Q: What does HSEsol give for an ultrathin sheet of MoTe₂ (180°-twisted bilayer, Te-on-Te stacking)?
A: The theoretical bandgap energy is 1.6 eV.

Task: estimate the PBE+D3(BJ) result for an ultrathin sheet of INNb (bilayer, 0° twist, I atop Nb).
Answer: lattice constant a 3.350 Å, mean nearest-neighbor separation 2.352 Å, z_max − z_min of the atomic positions 19.97 Å and vertical separation of the two layer centers 11.74 Å

Q: What does DFT-PBEsol give for Ni₃SSe in R3 ((1,1) superlattice)?
A: The near-Fermi-level density of states (DOS, window half-width ≈ 0.4 eV) is 0.470 states/eV per atom.

Q: What does DFT-PBEsol give for AsGaInSb in R3m?
A: The theoretical bandgap energy is 0.0 eV.